{"formula": "Sc3Ir2Sn", "sg": "P4/mmm", "case": "neutral Sn-on-Ir antisite, 24-atom cell, from the pure elements", "xc": "HSE", "remark": "doubtful: it includes the strain energy of another functional's geometry", "defect formation energy [eV]": 1.97}
{"formula": "tetragonal Li2BaSiTe4", "sg": "I-42m", "case": "neutral Si on the Li site (Si(Li)), 32-site supercell, all Δμ = 0 relative to the elemental phases", "xc": "HSE", "remark": "doubtful: it includes the strain energy of another functional's geometry", "defect formation energy [eV]": 4.15}
{"formula": "tetragonal lanthanum tin antimonide La4SnSb2", "sg": "I-42d", "case": "neutral Sn on the Sb site (Sn(Sb)), 28-site supercell, all Δμ = 0 relative to the elemental phases", "xc": "r²SCAN+D3(BJ)", "defect formation energy [eV]": 0.94}
{"formula": "Ba6SSe3Te2", "sg": "C2/m", "case": "neutral Ba interstitial, 36-atom cell, from the pure elements", "xc": "MACE-MPA-0 (machine-learned potential)", "defect formation energy [eV]": 2.16}
{"formula": "trigonal intermetallic Y3PtPd2Sn3", "sg": "P31m", "case": "neutral Pt on the Pd site (Pt(Pd)), 27-site supercell, all Δμ = 0 relative to the elemental phases", "xc": "vdW-DF2", "remark": "doubtful: it includes the strain energy of another functional's geometry", "defect formation energy [eV]": -0.64}
{"formula": "orthorhombic K2SiAs2", "sg": "Ibam", "case": "neutral H interstitial defect (H(i)), 30-site supercell, all Δμ = 0 relative to the elemental phases", "xc": "GGA-PBEsol", "defect formation energy [eV]": 1.17}
{"formula": "cubic Mn2O3", "case": "neutral O vacancy (V(O)), 40-site supercell, μ_O at the O-rich limit", "xc": "GGA-PBEsol", "defect formation energy [eV]": 3.62}
{"formula": "rhombohedral lanthanum iron zinc oxide La2FeZnO6", "sg": "R-3", "case": "neutral Fe on the Zn site (Fe(Zn)), 40-site supercell, all Δμ = 0 relative to the elemental phases", "xc": "r²SCAN+rVV10", "defect formation energy [eV]": -0.67}
{"formula": "MgLa9Sn2", "sg": "P4/mmm", "case": "neutral Mg-on-La antisite (site 2 of 4), 24-atom cell, from the pure elements", "xc": "r²SCAN", "defect formation energy [eV]": 0.52}
{"formula": "HfZr2TaN4", "sg": "P3m1", "case": "neutral Ta vacancy, 32-atom cell, from the pure elements", "xc": "r²SCAN", "defect formation energy [eV]": 2.60}
{"formula": "trigonal CdZn2S2Te", "sg": "P3m1", "case": "neutral S vacancy (V(S)) (next to 1 Cd and 3 Zn), 24-site supercell, all Δμ = 0 relative to the elemental phases", "xc": "r²SCAN", "defect formation energy [eV]": 3.37}
{"formula": "tetragonal intermetallic Au2AgIn2Sn", "sg": "P-4m2", "case": "neutral In on the Ag site (In(Ag)), 24-site supercell, all Δμ = 0 relative to the elemental phases", "xc": "r²SCAN+SOC", "remark": "doubtful", "defect formation energy [eV]": -0.93}